Simulation summary

PET-MAD-S 1.6+D3(BJ) (machine-learned potential) run on hexagonal lanthana (P3̄m1), +2.4% [0001]/[112̄0] shear strain finished: mean phonon thermal conductivity κph at a temperature of 300 K = 3.728 W/m-K, κL perpendicular to c at room temperature = 3.956 W/m-K, c-axis lattice thermal conductivity at room temperature = 3.271 W/m-K, direction-averaged lattice contribution to the thermal conductivity at room temperature with every element isotopically pure = 3.729 W/m-K